Computed values

When the reaction O-H* + HfCp(NMe2)3 → O-Hf(C5H5)(NMe2)2* + HNMe2 (HfCp(NMe2)3 = (cyclopentadienyl)tris(dimethylamido)hafnium) on hydroxylated monoclinic ZrO2(-111), with 4.5 bridging OH per nm² (1.33 nm² cell, gas at 10 Pa) is calculated with transition-state theory on ωB97M-V//r2SCAN+rVV10 (remark: not checked against measurements; a lower, reacted state exists), the Arrhenius activation energy of desorption of the gaseous product (250 °C) is 1.36 eV and the log10 of the rate constant of desorption of the gaseous product in s⁻¹ (250 °C) is 4.7.